PBEsol ΔSCF on r2SCAN+rVV10 geometries gives a surface Zn atom (bonded to 3 O, and to C of the adsorbate; 1.0 Å below the adsorbate-free surface's top heavy atom) beside reacted ZnEt2 (split into C2H5Zn (on O) and C2H5 (on Zn)) on hydroxylated wurtzite ZnO(0001) surface with 5.6 OH per nm² in bridge sites (0.92 nm⁻² coverage) (remark: its lab check passed, but had no case like this; the slab has an unscreened polarization field; the slab's own field lowers the top's lines by roughly 0.2 eV against the substrate's; other products may be lower) an EB(Zn 2p3/2) − EB(substrate Zn 2p3/2) of -0.06 eV.